We ran r2SCAN+U shifted to the HSE06 gap on MnTiO3 in #161 and found that its onset of direct absorption at 1 per μm is 3.33 eV, its calculated onset above band gap is 0.02 eV, its onset of direct absorption at 10 per μm is 3.38 eV, its direct absorption at 589 nm is 0.00 per μm and its efficiency of an ideal solar cell 0.5 μm thick by direct absorption is 2.1 %. When C10H8O8Zn in #15 is calculated with r2SCAN+rVV10 shifted to the HSE06 gap, the onset of direct absorption at 1 per μm is 2.89 eV, the calculated onset above band gap is 0.02 eV, the onset of direct absorption at 10 per μm is 2.92 eV, the direct absorption at 589 nm is 0.00 per μm and the efficiency of an ideal solar cell 0.5 μm thick by direct absorption is 5.8 %. We ran r2SCAN+rVV10 shifted to the HSE06 gap on Eu2I3Br in #156 and found that its onset of direct absorption at 1 per μm is 3.08 eV, its calculated onset above band gap is 0.13 eV, its onset of direct absorption at 10 per μm is 3.54 eV, its direct absorption at 589 nm is 0.00 per μm and its efficiency of an ideal solar cell 0.5 μm thick by direct absorption is 3.5 %. When NaMg2VF8 in #65 is calculated with r2SCAN+U shifted to the HSE06 gap, the onset of direct absorption at 1 per μm is 6.43 eV, the calculated onset above band gap is 2.84 eV, the onset of direct absorption at 10 per μm is 7.77 eV, the direct absorption at 589 nm is 0.00 per μm and the efficiency of an ideal solar cell 0.5 μm thick by direct absorption is 0.1 %. We ran r2SCAN+U shifted to the HSE06 gap on Ruddlesden–Popper SrTb2Fe2O7 (remark: 4f levels left out) and found that its onset of direct absorption at 1 per μm is 3.98 eV, its calculated onset above band gap is 0.16 eV, its onset of direct absorption at 10 per μm is 4.18 eV, its direct absorption at 589 nm is 0.00 per μm and its efficiency of an ideal solar cell 0.5 μm thick by direct absorption is 0.0 %. We ran r2SCAN+rVV10 shifted to the HSE06 gap on C8H8N6NiS2 in #14 and found that its onset of direct absorption at 1 per μm is 4.22 eV, its calculated onset above band gap is 0.25 eV, its onset of direct absorption at 10 per μm is 4.34 eV, its direct absorption at 589 nm is 0.00 per μm and its efficiency of an ideal solar cell 0.5 μm thick by direct absorption is 0.0 %. When C32H24N2O2 in #5 is calculated with r2SCAN+rVV10 shifted to the HSE06 gap, the onset of direct absorption at 1 per μm is 2.96 eV, the calculated onset above band gap is 0.00 eV, the onset of direct absorption at 10 per μm is 3.13 eV, the direct absorption at 589 nm is 0.00 per μm and the efficiency of an ideal solar cell 0.5 μm thick by direct absorption is 5.1 %. When RbNaMnCl4 in P21/m is calculated with r2SCAN+U+rVV10 shifted to the HSE06 gap, the onset of direct absorption at 1 per μm is 5.64 eV, the calculated onset above band gap is 0.39 eV, the onset of direct absorption at 10 per μm is 6.56 eV, the direct absorption at 589 nm is 0.00 per μm and the efficiency of an ideal solar cell 0.5 μm thick by direct absorption is 0.0 %.